Computed values

formula & space group & system & theory & result \\
\hline
Sn2Si4C5Ge & Cm & - & PBEsol & volume 13.5 Å³ per atom \\
ordered Mg0.2Cd0.8S0.8Te0.2(100) & I-4m2 & film thickness 8.6 Å & PBE & surface energy 0.31 J/m² \\
CuRh3 intermetallic & Pm-3m & - & PBEsol & bulk modulus 255 GPa \\
nickel aluminum antimonide Ni6AlSb & Pmm2 & - & SCAN & density of states within about 0.4 eV of the Fermi level 0.745 states/eV per atom \\